r2SCAN+rVV10 with HSE06 band edges run on Cc Cu2SnS3(010) on Fm-3m PbS(110) (remark: this method missed its lab check) finished: electron barrier from PbS into Cu₂SnS₃ = -0.30 eV